Relaxed structures from a DFT study of the reaction HCHO* → CH2* + O* on Mo(110) precovered with 6.2 Br per nm²

They can include metastable forms and reference structures, such as a clean host or a free molecule. Learned potentials proposed many of the starting structures, and made any amorphous part.

A slab (Br7Mo64), relaxed in rev-vdW-DF2 with the first 32 atoms held:
71
Lattice="10.9074 0 0 -3.6358 10.2836 0 0 0 22.5" pbc="T T F"
Mo 0 0 6
Mo 2.727 0 6
Mo 5.454 0 6
Mo 8.181 0 6
Mo -0.909 2.571 6
Mo 1.818 2.571 6
Mo 4.545 2.571 6
Mo 7.272 2.571 6
Mo -1.818 5.142 6
Mo 0.909 5.142 6
Mo 3.636 5.142 6
Mo 6.363 5.142 6
Mo -2.727 7.713 6
Mo 0 7.713 6
Mo 2.727 7.713 6
Mo 5.454 7.713 6
Mo 0.909 1.285 8.226
Mo 3.636 1.285 8.226
Mo 6.363 1.285 8.226
Mo 9.089 1.285 8.226
Mo 0 3.856 8.226
Mo 2.727 3.856 8.226
Mo 5.454 3.856 8.226
Mo 8.181 3.856 8.226
Mo -0.909 6.427 8.226
Mo 1.818 6.427 8.226
Mo 4.545 6.427 8.226
Mo 7.272 6.427 8.226
Mo -1.818 8.998 8.226
Mo 0.909 8.998 8.226
Mo 3.636 8.998 8.226
Mo 6.363 8.998 8.226
Mo 6.378 5.131 10.408
Mo -0.001 0.001 10.482
Mo 5.456 0.001 10.475
Mo 8.165 0.009 10.452
Mo -0.894 2.56 10.471
Mo 1.816 2.571 10.482
Mo 4.541 2.581 10.45
Mo 7.288 2.572 10.472
Mo -1.813 5.127 10.472
Mo 3.628 5.148 10.479
Mo 0.895 5.153 10.452
Mo 0 7.71 10.475
Mo 2.74 7.704 10.454
Mo 5.445 7.719 10.479
Mo 8.17 7.713 10.451
Mo -0.894 10.273 10.45
Mo 4.636 6.363 12.539
Mo 0.951 8.969 12.547
Mo 0.969 1.243 12.571
Mo 6.34 1.321 12.562
Mo 2.662 3.885 12.569
Mo 8.11 3.906 12.562
Mo -0.949 6.437 12.563
Mo 6.314 9.05 12.569
Mo 3.643 1.293 12.737
Mo 9.097 1.28 12.743
Mo 5.464 3.817 12.659
Mo 0.007 3.851 12.744
Mo 1.816 6.42 12.737
Mo 7.313 6.432 12.66
Mo -1.823 8.991 12.739
Mo 3.641 9.003 12.737
Br 7.397 0.542 14.803
Br -0.144 2.03 14.784
Br 3.935 3.18 14.77
Br 0.135 5.699 14.804
Br 3.514 7.156 14.751
Br 7.402 8.089 14.772
Br -0.169 9.761 14.771
